First-principles data

Na$_{6}$AsPS$_{8}$ [Pm, monoclinic] by AM05 -> mixing energy relative to Na$_{3}$AsS$_{4}$ and Na$_{3}$PS$_{4}$ in the Pmn21 structure 0.318 meV atom⁻¹